First-principles data

MACE-MPA-0 (machine-learned potential) gives ordered In0.8Al0.2P0.6Sb0.4 [I-4m2, tetragonal] (remark: without LO-TO splitting) a maximum zone-center phonon frequency (no LO-TO splitting) of 308 1/cm.

PBEsol predicts that AlCo3Ta2 [P4/mmm, tetragonal] (remark: without LO-TO splitting) has a maximum zone-center phonon frequency (no LO-TO splitting) of 349 1/cm.

PET-MAD-S 1.6 (machine-learned potential) predicts that CsCl-type HfRu (ε_[111] = +3%, uniaxial) (remark: without LO-TO splitting) has a maximum zone-center phonon frequency (no LO-TO splitting) of 158 1/cm.

PET-MAD-S 1.6 (machine-learned potential) gives WMo2TaO8 [P2/m] (remark: without LO-TO splitting) a maximum zone-center phonon frequency (no LO-TO splitting) of 688 1/cm.

MACE-MPA-0 (machine-learned potential) gives PtSbU [P63/mmc, hexagonal] (remark: without LO-TO splitting) a maximum zone-center phonon frequency (no LO-TO splitting) of 135 1/cm.

PBEsol gives MnRu [Pm-3m, cubic] (cell parameters taken from MnFe) (remark: without LO-TO splitting) a maximum zone-center phonon frequency (no LO-TO splitting) of 309 1/cm.

PBEsol predicts that CuLi2Sr [Cmcm, orthorhombic] (remark: without LO-TO splitting) has a maximum zone-center phonon frequency (no LO-TO splitting) of 334 1/cm.

PBEsol predicts that Ag5GaMn2 [Pbam, orthorhombic] (remark: not the ground state; without LO-TO splitting) has a maximum zone-center phonon frequency (no LO-TO splitting) of 191 1/cm.

rVV10 gives CS14 [R-3m] (at 0.5 GPa) (remark: without LO-TO splitting) a maximum zone-center phonon frequency (no LO-TO splitting) of 1483 1/cm.

SevenNet-0 (machine-learned potential) gives La2In2Ge2O [I4/mmm] (remark: without LO-TO splitting) a maximum zone-center phonon frequency (no LO-TO splitting) of 324 1/cm.

PET-OMat-S (machine-learned potential) gives Zr2CdC [P63/mmc] (remark: without LO-TO splitting) a maximum zone-center phonon frequency (no LO-TO splitting) of 561 1/cm.

PET-OMat-S (machine-learned potential) predicts that CrPPt4Rh [P4/mmm, tetragonal] (remark: without LO-TO splitting) has a maximum zone-center phonon frequency (no LO-TO splitting) of 329 1/cm.

HSE06 gives GaPt9Sc2 [P4/mmm, tetragonal] (remark: without LO-TO splitting) a maximum zone-center phonon frequency (no LO-TO splitting) of 257 1/cm.

MACE-MPA-0 (machine-learned potential) predicts that Co3CuMoTa [R3m, rhombohedral] (remark: without LO-TO splitting) has a maximum zone-center phonon frequency (no LO-TO splitting) of 357 1/cm.

r²SCAN predicts that La4MgSr [P4/mmm, tetragonal] (remark: without LO-TO splitting) has a maximum zone-center phonon frequency (no LO-TO splitting) of 186 1/cm.

PET-MAD-S 1.6 (machine-learned potential) gives ordered Zr0.25Ti0.75Si0.75Ge0.25 [Pm, monoclinic] (remark: without LO-TO splitting) a maximum zone-center phonon frequency (no LO-TO splitting) of 428 1/cm.